Calculated properties

Calculations on lithium and silicon co-doped GaN, hexagonal BN-like polymorph with planarity enforced, 2.08% and 4.17% of cation sites respectively (unstressed, disorder represented by a single Ga₄₅Si₂LiN₄₈ quasirandom cell) with r2SCAN+rVV10 yield an effective coordination number (ECN) of Ga of 3.5, an average bond length of Ga of 1.937 Å, an effective coordination number (ECN) of Si of 3.8, an average bond length of Si of 1.805 Å, an effective coordination number (ECN) of Li of 3.3 and an average bond length of Li of 1.986 Å.

Calculations on a surface Ga atom (bonded to 4 O, and to Cl of the adsorbate; 0.3 Å below the adsorbate-free surface's top heavy atom) beside reacted ZrCl4 (split into Cl3Zr (on Ga and O) and Cl (on Ga)) on pristine β-Ga₂O₃(010) (at a coverage of 0.73/nm²) with r2SCAN+rVV10 (remark: the surface is metastable, as it has a lower form; other products may be lower) yield a smallest bonded Ga–O distance of 1.88 Å, a longest Ga–O bond of 2.01 Å and a bond length between surface Ga and adsorbate Cl of 2.26 Å.

Calculations on interstitial vanadium diffusion in WSi₂ (space group I4/mmm, No. 139) with PBEsol on r2SCAN geometries (remark: not checked against measurements; may not be converged with the cell's size) yield a formation energy of the highest transition state for V migration, referenced to bulk V of 7.43 eV.

Calculations on a carbon-for-nitrogen substitution paired with a germanium-for-aluminum substitution in w-AlN (charge +1, spin 1/2, about Cs symmetry, nucleus: Al with 3 N at 1.86 to 1.88 Å and 1 C at 2.10 Å, 2.1 Å from the atom with the most spin) with r2SCAN on HSE06 geometries yield a ²⁷Al quadrupolar coupling constant of 13.1 MHz and a Voronoi atomic spin population ρ of 0.069 electrons.

Calculations on the transition state of the gas-phase ligand exchange Ir(cod)Cp + AlH3 → IrH(cod) + AlH2Cp (singlet path, step 1 of 2; cod: 1,5-cyclooctadiene) with ωB97X-D3(BJ) yield a magnitude of the imaginary vibrational frequency of 327 cm-1, a length of the additional Ir-Al bond between the two reactants of 3.00 Å, a Mayer bond order for the additional inter-reactant Ir-Al bond of 0.18 and a Hirshfeld group charge Q of the atoms originating from the first reactant of 0.24 e.

Calculations on a lanthanum-for-zirconium substitution paired with a titanium-for-hafnium substitution in ordered Hf₀.₅Zr₀.₅O₂ (space group Pc, No. 7) (polar orthorhombic phase, Hf and Zr in alternate (001) planes, charge 0, spin 1/2, about C1 symmetry, nucleus: Zr with 7 O at 2.03 to 2.29 Å, 2.17 Å from the atom with the most spin) with PBEsol on HSE06 geometries (remark: a lower, rearranged state exists; the isotropic part lacks core polarization) yield a ⁹¹Zr dipolar hyperfine term T (A∥ = a_iso + 2T) of -0.48 MHz.

With PBEsol on r2SCAN geometries, we obtain for iron diffusing by the vacancy mechanism in Re (space group P6₃/mmc, No. 194) (substitutional on the Re site, paired with V_Re) a local magnetic moment on Fe in the most stable configuration of 0.17 Bohr magnetons.

Calculations on a molybdenum-for-aluminum substitution in α-Al₂O₃ (M_tot = 3 μ_B at q = 0, M_tot = 2 μ_B at q = -1) with r2SCAN + one-dimensional multiphonon theory with HSE06 coupling (remark: the carrier changes its orbital on the way; from an extrapolated curve; such values missed their lab check badly, and real capture can be far faster) yield a direct NMP electron capture cross section, 300 K, charge state 0 of 1.1e-16 cm².

With RPBE, we obtain for Cl diffusion along the coincidence interface of Ir(111) with Si-terminated 3C-SiC(111) (matched at 4:3 surface cells, rotated by 30°, SiC strained by 1.9% and 1.9%) (remark: the same calculation in r2SCAN missed its lab check; an idealized interface) a sum of migration energy along [1̄01] and any defect formation energy of 3.45 eV, a sum of migration energy along [12̄1] and any defect formation energy of 3.45 eV, an activation energy in the easiest direction minus the bulk value of 0.47 eV and an effective boundary activation energy with segregation, Q_gb + E_seg, minus the bulk activation energy (lowest-Q direction) of -1.78 eV.

With HSE06 (partly with r2SCAN force constants) + T-matrix and Boltzmann transport, we obtain for Br on O's site in wurtzite ZnO (space group P63mc) (charge +1, no free-carrier scattering, 1e20 defects/cm³, averaged over directions) (remark: the same calculation in r2SCAN missed its lab check on dopants that give free carriers; the defect's scattering is probably a little low) a k_L (T = 200 K) of 49.5 W m⁻¹ K⁻¹, a k_L (T = 400 K) of 25.2 W m⁻¹ K⁻¹ and a k_L (T = 600 K) of 16.7 W m⁻¹ K⁻¹.

Calculations on SiH4 adsorbed on Si-terminated tetragonal MoSi2(112) precovered with 5.6 I per nm² (1.24 nm² cell) with RPBE//rev-vdW-DF2 (remark: the same calculation in rev-vdW-DF2 missed its lab check on clean surfaces; the surface itself rearranges; the search may have missed a lower arrangement of the layer) yield an adsorption energy E_ads (negative = bound) of 0.25 eV and an adsorption energy penalty vs. the clean surface (positive = weaker binding) of 0.14 eV.

Calculations on a 6-atom Fe cluster on monolayer MoSe2 (lowest form found, unreacted with the surface) with r2SCAN+rVV10 (remark: this method missed its lab check; rests on an intact structure that is metastable against reacting with the surface) yield a binding energy per atom relative to isolated adatoms (positive = bound) of 1.17 eV, a detachment energy of one atom to an isolated adatom of 1.98 eV, a formation energy per atom relative to the bulk metal of 2.05 eV, an energy released per atom on forming the adsorbed cluster from free gas-phase atoms (positive if exothermic) of 2.83 eV, a fragmentation energy into adsorbed clusters of 4 and 2 atoms of 3.33 eV and a fragmentation energy into adsorbed clusters of 3 and 3 atoms of 3.73 eV.